We ran r²SCAN+rVV10 on the reaction O-Zr(C5H5)(NMe2)2* + O3 → O-Zr(C5H5)(NMe2)(NMeCH2-OOOH)* (oxidant's insertion; following O-H* + ZrCp(NMe2)3 → O-Zr(C5H5)(NMe2)2* + HNMe2; the grafted Zr is bonded to one O of the surface) on α-cristobalite SiO2(101) with 4.9 single silanols per nm² (1.63 nm² cell) (remark: not checked against measurements) and found that its reaction energy relative to the separated reactants is -2.19 eV and its energy change from the separated reactants to the product, at the best site located is -2.65 eV.
When the reaction SiMe3(NMe2) → C5H14NSi* + H* (by C-H scission; SiMe3(NMe2) = (dimethylamino)trimethylsilane) on Ru(0001), with a full layer of H in fcc hollows (1.01 nm² cell, gas at 10 Pa) is calculated with transition-state theory on optB88-vdW//r²SCAN+rVV10 (remark: r2SCAN+rVV10 missed its lab check on sticking probabilities; a structure isn't fully relaxed; another reaction may be faster; the saddle may be that of another motion), the E_a(from adsorbed state, 250 °C) in the Arrhenius rate law is 1.32 eV, the log10 of the forward rate constant from the adsorbed state (s⁻¹) at 250 °C is -0.7, the log10 of the reverse rate constant in s⁻¹ at 250 °C is 10.3 and the log10 of the reaction probability per surface collision at 250 °C is -11.1.
We ran HSE06 + Boltzmann transport with a constant mean free path on RuNbB (Pmma, No. 51) (r2SCAN structure, axes b < c < a) (remark: not checked against measurements) and found that its relative resistivity change in a transverse magnetic field (orbital effect, averaged over three axes, B times mean free path of 100 T nm) is 1.6 %, its relative resistivity change in a transverse magnetic field (orbital effect, averaged over three axes, B times mean free path of 1000 T nm) is 47 %, its longitudinal orbital magnetoresistance Δρ/ρ at Bℓ = 100 T nm, averaged over three axes is 0.68 % and its longitudinal orbital magnetoresistance Δρ/ρ at Bℓ = 1000 T nm, averaged over three axes is 11 %.
When an ordered monolayer of the carboxylic acid C12H24O2 (R-COOH → RCOO* + H*, R = undecyl, H* on a surface anion) on bare (101) surface of anatase TiO₂ (5.17 molecules per nm², 2 per cell) is calculated with r²SCAN+rVV10 on rev-vdW-DF2 geometries (remark: not checked against measurements), the grafting energy per molecule from the vapour onto the ungrafted surface (favourable when negative) is -2.23 eV.
When an O atom (bonded to 3 In and 1 Zn at 2.04 to 2.26 Å) in amorphous In-Ga-Zn oxide (In:Ga:Zn = 10:1:1) (defect-free, quenched sample 4) is calculated with r²SCAN with semicore states (remark: such values missed their lab check; a learned potential made the glass), the ¹⁷O quadrupole coupling constant (C_Q) is 1.67 MHz.
When one H2 molecule in amorphous Si₄O₅N₂ network (at one cell's bottleneck, in a ring of 6 Si, 3 N and 3 O atoms, centred 2.02 Å from the nearest atom of the undisturbed glass, closest contact H to O 2.31 Å) is calculated with transition-state theory on r²SCAN+rVV10 (remark: not checked against measurements; a learned potential made the glass; uncertain by an order of magnitude or more; a real film may be far more permeable), the base-10 logarithm of the gas permeability of that cell in mol/(m·s·Pa) at 25 °C in the dilute limit is -22.1, the base-10 logarithm of the gas permeability of that cell in mol/(m·s·Pa) at 200 °C in the dilute limit is -18.7, the base-10 logarithm of the gas permeability of that cell in mol/(m·s·Pa) at 400 °C in the dilute limit is -17.0 and the base-10 logarithm of the gas permeability of that cell in mol/(m·s·Pa) at 900 °C in the dilute limit is -15.1.
We ran r²SCAN on magnesium at a substitutional site in Si (net spin 2 μB at charge 0 and 1 μB at charge -1) (remark: the spin is unsure; such energies were too low in their lab check) and found that its vertical transition energy for radiative electron capture, initial charge state 0 is 0.39 eV, its vertical defect-to-conduction-band transition energy, initial charge -1 is 0.51 eV, its vertical emission energy for radiative capture of a hole by the defect in charge state -1 is 0.26 eV and its vertical absorption energy for exciting a valence band electron to the defect at charge 0 is 0.38 eV.
When gaseous MgO (name: magnesium monoxide) is calculated with r²SCAN-D4//ωB97X-D3(BJ) (remark: not checked against measurements), the first vertical ionization energy is 7.72 eV, the IE_ad is 7.70 eV, the adiabatic electron affinity (EA_a) is 1.81 eV and the negative-ion vertical detachment energy is 1.84 eV.
When phosphorus at the nitrogen position in α-Si₃N₄ (on the 6c site with 3 Si neighbours at a mean 1.73 Å) is calculated with r²SCAN, the closest phosphorus–silicon distance, charge state -2 is 2.06 Å and the off-center displacement of P (charge state -2) is 0.49 Å.
When the 4-cation-layer free-standing (100) slab of NaCl-type ZnO (Fm-3m) (bare) is calculated with r²SCAN+rVV10 (remark: not checked against measurements; the k-mesh can miss a band edge), the E_vac − E_VBM averaged over both surfaces is 5.26 eV, the mean electron affinity of the two faces is 3.91 eV and the calculated band gap (counting any surface states) is 1.35 eV.
When a C atom (bonded to 3 H and C; 2.8 Å above the adsorbate-free surface's top heavy atom; one of 2 alike) of intact adsorbed tBuCOOH on clean (100) surface of TiN (coverage 0.86 per nm²) is calculated with PBEsol ΔSCF on r²SCAN+rVV10 geometries (remark: its lab check passed, but had no case like this; at best metastable, as a reacted form is lower; the hole is probably overscreened in this small cell), the binding energy E_b of the carbon 1s level with respect to the Fermi energy after calibration to one experimental line is 285.71 eV.
When fcc rhodium(111) electrodes sandwiching roughly 10 Å of melt-quenched Ta₃SiN₂ (the lowest in energy of 3 small samples, listed from the bottom up, close-packed rows parallel, the two leads aligned) is calculated with PBEsol (remark: the same calculation in r2SCAN missed its lab check; a learned potential made the glass; the parted faces rebuild), the relaxed W_sep at the weakest rigid cut is 3.89 J m⁻².
When CoI₂ adsorbed on the Si-terminated CoSi₂(111) surface is calculated with optB88-vdW//rev-vdW-DF2 (remark: the same calculation in rev-vdW-DF2 missed its lab check), the surface binding energy of the adsorbate, E_b (negative if bound) is -3.77 eV and the ΔE_f (vs. Co(s), HI(g), H₂(g)) is -2.90 eV.
We ran r²SCAN-D4//ωB97X-D3(BJ) on the gas-phase protolysis Cu(Me-amd) + HI → CuI + HMe-amd (HMe-amd: N,N'-dimethylacetamidine, Me-amd: N,N'-dimethylacetamidinate) (remark: the same calculation in ωB97M-V missed its lab check on transition metals' reaction enthalpies) and found that its ΔH_r(T = 298 K) is -109.6 kJ/mol.
We ran transition-state theory with Eckart tunneling on ωB97M-V//ωB97X-D3(BJ) on the gas-phase formation of W(SiCl₃)F₅ and HF from WF₆ and SiHCl₃ by silylation (remark: not checked against measurements) and found that its log₁₀ reaction probability per collision (100 °C, high-pressure limit) is -37.6, its log₁₀ reaction probability per collision (200 °C, high-pressure limit) is -30.7, its log₁₀ reaction probability per collision (300 °C, high-pressure limit) is -26.2 and its log₁₀ reaction probability per collision (400 °C, high-pressure limit) is -23.0.
When an H on metal at interstitial H (charge -1) in amorphous InGaZnO4 is calculated with r²SCAN (remark: such values missed their lab check, which had only other elements; a learned potential made the glass; some sites aren't minima in HSE06; some sites include a lasting rearrangement of the glass; most sites probably have a lower form), the size of the quadrupole coupling C_Q of ²H (mean over the 9 sites where it's bonded to 2 In) is 0.058 MHz, the size of the quadrupole coupling C_Q of ²H (mean over the 7 sites where it's bonded to 1 In and 1 Ga) is 0.060 MHz, the size of the quadrupole coupling C_Q of ²H (mean over the 12 sites where it's bonded to 1 In and 1 Zn) is 0.063 MHz and the size of the quadrupole coupling C_Q of ²H (mean over the 10 sites where it's bonded to 2 Zn) is 0.063 MHz.
We ran r²SCAN on r²SCAN+rVV10 geometries on one Xe atom in amorphous SiO2 with one OH group to six Si (modelled as Si36O75H6) (at one cell's lowest site, centred 2.97 Å from the nearest atom of the undisturbed glass, closest contact Xe to O 3.22 Å) (remark: not checked against measurements; the glass is a bond-switching model) and found that its solution energy E_sol (gas-phase reference, negative = bound) is 0.27 eV.
When Ga-doped rutile TiO₂ with 2 Ga replacing Ti and 1 O vacancy per 16 formula units (lowest arrangement found, stress-free, space group Cm, the ideal rutile cell's axes a ≤ b) is calculated with PBEsol (remark: not checked against measurements), the lattice constant a is 4.595 Å, the b is 4.595 Å, the cell parameter along the c axis is 2.949 Å, the formula unit volume V_fu is 31.13 Å3 and the max. cell-angle deviation from 90° is 1.0 degrees.
When AlNi(111) (Pm3̄m, No. 221) (16.5 Å slab, with a stepped cut in a cell of 4.05 × 7.01 Å, for the Al atom 0.50 Å below the outermost atom) is calculated with r²SCAN, the net Bader charge is 1.39 e and the minimum Al-Ni distance is 2.394 Å.
When a C atom (bonded to 3 H and In, and to Mo of the surface) of intact adsorbed InMe3 on uncovered (110) face of molybdenum (coverage 0.89 per nm²) is calculated with PBEsol ΔSCF on r²SCAN+rVV10 geometries (remark: not checked against measurements; partly dissociated, with a bond stretched by over 18%; at best metastable, as a reacted form is lower), the C 1s core-electron binding energy shift (ΔCEBE) from C attached to 3 H and one In in gaseous Me3In, with the substrate's pre-adsorption work function φ added is -1.49 eV.
We ran PBE0-D3(BJ)//ωB97X-D3(BJ) on the gas-phase electron-impact dissociative ionization e + SiF₂(OH)₂ → SiF(OH)₂⁺ + F + 2e (remark: not checked against measurements) and found that its 0 K thermochemical threshold energy is 14.31 eV.
We ran HSE06-D3(BJ)//r²SCAN+rVV10 on the reaction Ga* + 3 F* + 3 CH3SH(g) → Ga vacancy + Ga(SCH3)3(g) + 3 HF(g) at a top Ga atom (originally bonded to 3 F and 2 O) on fluorinated β-Ga2O3(010), with 11.6 F per nm² (1.37 nm² cell) (remark: r2SCAN+rVV10 missed its lab check on which materials etch; the surface is metastable, as it has a lower form) and found that its overall reaction energy per atom removed is 3.65 eV.
We ran r²SCAN+rVV10 on Br/h-BN (one atom on a pristine free-standing monolayer) (remark: r2SCAN+rVV10 missed the one such barrier measured; bonds of the sheet break open) and found that its transition-state energy for permeation relative to the free atom is 10.07 eV and its energy relative to ½ Br2 (at the transition state for passing through) is 11.22 eV.
We ran r²SCAN+rVV10 on the etch step (*Ge)2(*GeCl)GeCl + HF(g) → (*Ge)2GeClF + *GeHCl (HF breaking the Ge-Ge dimer bond) on Ge(100)-(2×1):Cl with one Cl per dimer atom (1.28 nm² cell) (remark: not checked against measurements) and found that its E_ads of the reactant (negative if bound) is -0.29 eV, its reaction energy from separated reactants to product is 0.34 eV and its relative energy of the product at the best site found (separated reactants as zero) is 0.16 eV.
When CH₂CH* + O* → CH₂C* + OH* on Ir(111) is calculated with RPBE//rev-vdW-DF2 (remark: not checked against measurements), the reaction energy at infinite separation of the adsorbed species is -0.22 eV.
We ran HSE06 on r²SCAN geometries on an O atom (neighbours Zn at 1.99 Å (which has 5 O), Zn at 2.00 Å (4 O), Zn at 2.05 Å (4 O), In at 2.19 Å (5 O); 3.87 Å from the defect) at an O vacancy holding one H (charge 0; as H on metal; the missing O was bonded to 1 In and 3 Ga; nearest metals Ga at 1.7 Å, In at 2.2 Å, Ga at 2.3 Å, Ga at 2.4 Å and Ga at 3.0 Å) in amorphous indium gallium zinc oxide with an atomic ratio of In:Ga:Zn = 1:3:2 (remark: not checked against measurements; a learned potential made the glass; this form is never the stable one in HSE06) and found that its A_iso(¹⁷O) is -26.4 MHz, its principal value of A(¹⁷O) with the smallest magnitude is -19.1 MHz, its ¹⁷O HFC tensor principal value of intermediate magnitude is -19.2 MHz and its ¹⁷O hyperfine coupling A_zz (largest-magnitude principal value) is -41.0 MHz.
When the gas-phase dissociative ionization e⁻ + ScHEt2 → ScEt2⁺ (rearranged) + H + 2 e⁻ is calculated with B2GP-PLYP-D3(BJ)//ωB97X-D3(BJ) (remark: not checked against measurements), the 0 K thermochemical threshold energy is 8.47 eV.
When the isolated neutral Ne–Hg diatomic system (lowest electronic state found, classical scattering by the repulsive part of the potential, by centre-of-mass energy) is calculated with scalar-relativistic MP2 (remark: not checked against measurements), the σ_MT(E = 100 eV) is 3.73 Å², the σ_MT(E = 300 eV) is 2.22 Å², the σ_MT(E = 1000 eV) is 1.13 Å² and the σ_MT(E = 3000 eV) is 0.558 Å².
We ran PBE0-D3(BJ) on r²SCAN+rVV10 geometries on the reaction Al-O + NH3 → Al-NH2 + H-O of one molecule with one Al-O bond in amorphous Zr2Al2O7 (at one 1.96 Å bond picked as typical, with the attacked Al bonded to 5 O, and the leaving O to 1 Al and 2 Zr at angles of 102° and 139° to the bond) (remark: barely checked against measurements; a learned potential made the glass; other bonds change too; probably about 0.2 eV too low, to judge by coupled cluster on molecules; the search is unsure in glasses with a metal; the attacked bond doesn't fully break) and found that its energy of the activated complex relative to the free gas and the bare glass is 2.15 eV and its reaction barrier measured from the molecule's most stable state beside the bond is 1.18 eV.
When the migration of a lattice Cu atom into a neighboring V_Cu site in Al₃Cu₂ (P3̄m1, No. 164) (4.1 Å jump with fractional vector 1, 1, 0) is calculated with r²SCAN + a wind-force scattering model (remark: this method missed its lab check; the jump passes through an intermediate minimum), the electromigration wind-force coefficient K, Z*_wind × ρ, with j parallel to the jump vector (negative = force in the direction of electron flow) is -87 micro-ohm cm.
When perovskite-type SrTiO₃ incorporating 2 H in the interstices and 1 vacancy on the Sr sublattice per 8 formula units (lowest arrangement found, stress-free, space group Pm, pseudocubic axes a ≤ b ≤ c) is calculated with PBEsol on r²SCAN+rVV10 geometries (remark: not checked against measurements), the mean Born dynamical charge of strontium in the a direction is 2.47 e, the average Born effective charge of Sr along the b axis is 2.54 e, the avg. Sr Born effective charge (BEC, cc component) is 2.58 e, the mean Born dynamical charge of titanium in the a direction is 6.87 e, the average Born effective charge of Ti along the b axis is 6.23 e and the avg. Ti Born effective charge (BEC, cc component) is 6.33 e.
When MoCl5 adsorbed on a full inhibitor layer of benzaldehyde (bound by benzaldehyde → C7H5O* + ½ H2; 2.0 per nm²), less one molecule per cell, on bare W(110) (1.48 nm² cell, gas at 10 Pa) is calculated with transition-state theory on rev-vdW-DF2//r²SCAN+rVV10 (remark: not checked against measurements; with estimated vibrations), the log10 of the equilibrium fractional coverage by the intact molecule at 400 °C, ignoring reactions is 0.0.